DFT results

When a neutral Nb vacancy (next to 1 Nb and 7 Ta) in cubic Ta7Nb9 intermetallic (space group Pm-3m, #221) (in the niobium-rich limit, using a cell of 32 atoms) is calculated with r2SCAN, the formation energy is 3.15 eV. When L12 TiRh3(111) surface (d_slab = 8.8 Å) is calculated with MS-PBEl, the density of states within about 0.2 eV of the Fermi level is 0.944 states/eV per atom. When a neutral Sn interstitial in monoclinic SnSi2Ge3 (space group Cc, #9) (36-site supercell, all Δμ = 0 relative to the elemental phases) is calculated with PET-OMAD-S (machine-learned potential), the formation energy is 3.25 eV. When monoclinic BiSb3Se4Cl4 (space group Cm, #8) is calculated with LDA, the electron effective mass is 0.26 electron masses.